Calculated properties

We ran r2SCAN on the Nb2Pd (001) surface (I4/mmm) and found that its workfunction is 4.3 eV.